K2LiCaAu intermetallic (space group No. 129) | r2SCAN | TD-DFT reflectivity R at λ = 58.4 nm 0.60 % | TD-DFT reflectivity R at λ = 30.4 nm 0.41 % | absorption length at 58.4 nm (TDDFT) 33.7 nm | absorption length at 30.4 nm (TDDFT) 33.5 nm
Be2SnAs2 (space group P-3m1) | HSE06 | heat of formation -0.03 eV per atom
defect chalcopyrite HgAl2Se4 | r²SCAN+rVV10 | computed Kane energy E_P of the lowest direct interband transition 6.01 eV
LiTlI2 (lithium thallium iodide) (space group No. 140) | HSE06 | computed band gap 2.05 eV
NaSrCoH6 (sodium strontium cobalt hydride) (space group No. 216) | r2SCAN (remark: without LO-TO splitting) | highest optical phonon frequency at Γ 1840 cm-1
Ra2BaI3F3 (space group P4/nmm) | r2SCAN | heat of formation -3.16 eV per atom
ZnHfN2 (zinc hafnium nitride) (space group No. 186) | r²SCAN+rVV10 | theoretical density 9.43 g cm⁻³ | E_hull (compound itself excluded from the hull) -62 meV atom⁻¹ | cohesive energy 5.72 eV per atom
Ba4Cd21Te5 (barium cadmium telluride) (space group No. 150), wavelength: 633, thickness: 10 | r²SCAN+rVV10, for the best-conducting or the mean polarisation (remark: above a zero of ε1 at 1.03 eV that is too damped to count) | lowest plasmon energy (best-conducting or mean polarization) 10.02 eV
LiIn4F5 (lithium indium fluoride) (space group No. 87) | DD-r²SCANH with spin-orbit coupling | computed band gap 1.59 eV
KNb3O7 (potassium niobium oxide) (space group No. 47) | r2SCAN | theoretical density 5.31 g cm⁻³ | cohesive energy 6.37 eV per atom | electronic density of states at the Fermi level N(E_F) 0.195 per eV per atom
Rb2NbO3(OH) (space group No. 1) | r2SCAN | heat of formation -2.23 eV per atom
CuMo3Te3I (space group No. 2) | the Wannier-Mott model (on r²SCAN's masses and permittivity) | a_exc (Wannier-Mott) 15.8 Å | exciton binding energy E_b (Wannier–Mott model) 0.032 eV